A C interstitial defect in ordered Ni2Ge0.5Si0.5 in Pmn21, orthorhombic was studied in DFT-r2SCAN, where its binding energy Eb of one inserted C atom equals -2.82 eV, its partial atomic volume of a single added C atom equals 8.1 Å3 and its change in total magnetization of the cell upon insertion of one C atom equals 0.00 μB.